DFT results

| formula | symmetry | case | theory | result |
|---|---|---|---|---|
| Sc4N2S3 | Pnna | - | r2SCAN | electronic permittivity by r2SCAN 7.16 |
| KPrBi6 | Fm-3m | - | r2SCAN | volume 31.4 Å³/atom |
| cadmium metaarsenate (CdAs2O6) | P-31m | - | r²SCAN+rVV10 | density 6.03 g/cm³; energy above competing phases -79 meV/atom; cohesive energy 4.20 eV/atom |
| Tl3SnSbSe4 | Cm | - | r²SCAN+rVV10 | volume 30.7 Å³/atom |
| NaLiSn2S5 | C2221 | - | r2SCAN | density 3.04 g/cm³; energy above competing phases 46 meV/atom; cohesive energy 3.47 eV/atom |
| SrCuBiF | P4/nmm | - | r2SCAN | density 7.25 g/cm³; energy above competing phases 112 meV/atom; cohesive energy 3.96 eV/atom; states at Fermi level 0.21 per eV per atom |
| Th2IrCl2 | P-3m1 | compare: mixture | BEEF-vdW against the same mixture | energy in BEEF-vdW above the mixture of its competing phases -24 meV per atom |
| TaNiAl | Cmcm | - | r²SCAN+rVV10 | formation energy -0.48 eV/atom |
| MgSiAsP | Pmc21 | - | r²SCAN+rVV10 | net magnetic moment 0.00 μB/atom |
| Y3Co3Fe2O12 | Ia-3d | - | r²SCAN+U | bulk modulus 165 GPa |
| Ca2CO4 | Fddd | - | HSE06 | computed band gap 6.24 eV |
| Hg4FeSe5 | Cm | - | r2SCAN | volume 28.1 Å³/atom |